{"formula": "V2TiHf2N5", "sg": "R3m, No. 160", "case": "H_N defect (site 1 of 5), 1 of 20 replaced", "xc": "DFT (PBEsol)", "DOS within ~0.4 eV of EF [states/eV per atom]": 0.444, "spin polarization P close to the Fermi level [%]": 0.10, "highest spin magnetic moment among all atomic sites [μ_B]": 0.951}
{"formula": "Al5Mn", "sg": "P21/m, No. 11", "xc": "DFT (r2SCAN)", "DOS within ~0.4 eV of EF [states/eV per atom]": 0.496}
{"formula": "Sc6P2S3O", "sg": "P-1, No. 2", "case": "Se_P defect, 1 of 6 replaced", "xc": "DFT (PBEsol)", "DOS within ~0.4 eV of EF [states/eV per atom]": 0.410}
{"formula": "VPd3", "sg": "Pm-3m", "xc": "mBEEF", "DOS within ~0.4 eV of EF [states/eV per atom]": 1.122, "spin polarization P close to the Fermi level [%]": 67.31, "highest spin magnetic moment among all atomic sites [μ_B]": 1.932}
{"formula": "mcbirneyite (V2Cu3O8)", "case": "Cr_V defect, 1 of 4 replaced", "xc": "DFT (PBEsol)", "DOS within ~0.4 eV of EF [states/eV per atom]": 0.360, "spin polarization P close to the Fermi level [%]": -28.65, "total magnetization of the cell [μ_B]": 1.532, "highest spin magnetic moment among all atomic sites [μ_B]": 0.494}
{"formula": "Sc3YCNS2", "sg": "C2/m, No. 12", "xc": "HISS", "DOS within ~0.4 eV of EF [states/eV per atom]": 0.212, "alloy formation enthalpy from the P2/m parent compounds Y4CNS2 and Sc4CNS2 [meV per atom]": 44.48}
{"formula": "Mg4IrRhGe2", "sg": "P-6m2", "case": "Si substituting for Ge (next to 3 Ir), 1 in 8", "xc": "DFT (r2SCAN)", "remark": "doubtful", "DOS within ~0.4 eV of EF [states/eV per atom]": 0.250}
{"formula": "ZrCoNiZn", "sg": "F-43m", "xc": "hybrid DFT (HSE06)", "DOS within ~0.4 eV of EF [states/eV per atom]": 0.564}
{"formula": "GaTiZr2C", "sg": "Cmcm, No. 63", "xc": "DFT (PBEsol)", "DOS within ~0.4 eV of EF [states/eV per atom]": 0.747, "ω_max(Γ) of the simulation cell [cm^-1]": 605.6, "alloy formation enthalpy from the Cmcm parent compounds Ti3GaC and Zr3GaC [meV per atom]": 42.17}
{"formula": "Au2LaGe2", "sg": "P4/nmm, No. 129", "case": "V_Au (q = 0) defect (4-fold site), 30-atom supercell", "xc": "r2SCAN+SOC", "DOS within ~0.4 eV of EF [states/eV per atom]": 0.371}
{"formula": "B2 WMo", "sg": "Pm-3m", "case": "neutral Mo-on-W antisite, 32-atom cell", "xc": "DFT (r2SCAN)", "DOS within ~0.4 eV of EF [states/eV per atom]": 0.495}
{"formula": "Sn3Ge4Si5", "sg": "Pm, No. 6", "case": "C_Ge defect (next to 2 Ge and 2 Si), 1 of 8 replaced", "xc": "hybrid DFT (HSE06)", "DOS within ~0.4 eV of EF [states/eV per atom]": 0.068}
{"formula": "GaPt7Ca2P3", "sg": "I-4m2, No. 119", "case": "V_Pt (q = 0) defect (site 1 of 4), 26-atom supercell", "xc": "hybrid DFT (HSE06)", "DOS within ~0.4 eV of EF [states/eV per atom]": 0.264}
{"formula": "BiIn4Te3", "sg": "I4/mmm, No. 139", "xc": "DFT (r2SCAN)", "DOS within ~0.4 eV of EF [states/eV per atom]": 0.346}
{"formula": "Nb2TiPtS8", "sg": "P3m1, No. 156", "xc": "DFT (r2SCAN)", "DOS within ~0.4 eV of EF [states/eV per atom]": 0.347}
{"formula": "V3Ni", "sg": "Pm-3n", "case": "Pb substituting for V, 1 in 24", "xc": "DFT (r2SCAN)", "DOS within ~0.4 eV of EF [states/eV per atom]": 1.169}